DFT results

compound  space group  case  theory  result
Pt₄S₄Se₃Te  Pm, #6  Bi incorporated on the S sublattice (BiS) (site 3 of 4), 1 in every 8 substituted  rVV10  density of states within about 0.4 eV of the Fermi energy 0.318 states/eV per atom
Ir₂W₂PO₉  P1, #1  pair in the close arrangement  optB88-vdW  density of states within about 0.4 eV of the Fermi energy 0.274 states/eV per atom
Cu₂SnTe₃  Cm, #8  Ag incorporated on the Cu sublattice (AgCu), 1 in every 10 substituted  PBEsol  density of states within about 0.4 eV of the Fermi energy 0.234 states/eV per atom
PtAgCu₈Al₂  P1, #1  -  PBEsol  density of states within about 0.4 eV of the Fermi energy 0.278 states/eV per atom
HfFePtAl  F4̄3m, #216  Ga incorporated on the Al sublattice (GaAl), 1 in every 8 substituted  PBEsol  density of states within about 0.4 eV of the Fermi energy 0.504 states/eV per atom; spin polarisation near the Fermi level 41.36 %; net spin magnetic moment per cell 7.959 μ_B; maximum atom-resolved spin moment 1.111 μ_B
ZrZnGa₂  P4/mmm, #123  -  r2SCAN  density of states within about 0.4 eV of the Fermi energy 0.253 states/eV per atom
Ti₂AlN  P6₃/mmc, #194  -  optB86b-vdW  density of states within about 0.4 eV of the Fermi energy 0.450 states/eV per atom
Ca₃Ga₅  P2₁/m, #11  Ge incorporated on the Ga sublattice (GeGa) (site 1 of 3), 1 in every 20 substituted  WC  density of states within about 0.4 eV of the Fermi energy 0.321 states/eV per atom
Mg2NiAl3  P63/mmc  Ca substituting for Mg, 8.33% Ca  WC  density of states within about 0.4 eV of the Fermi energy 0.320 states/eV per atom
Ca₃MgN  Pm3̄m, #221  O incorporated on the N sublattice (ON), 1 in every 7 substituted  LDA  density of states within about 0.4 eV of the Fermi energy 0.666 states/eV per atom
Ta12SnAu3  Fm-3  -  HSE06  density of states within about 0.4 eV of the Fermi energy 0.570 states/eV per atom; mixing energy relative to Ta₃Sn and Ta₃Au in the Pm3̄n structure -12.02 meV/atom
Rh₈Al₇Sb  Fd3̄m, #227  distant dopant pair  PBEsol  density of states within about 0.4 eV of the Fermi energy 0.541 states/eV per atom; energy change ΔE on forming the pair from isolated defects -0.129 eV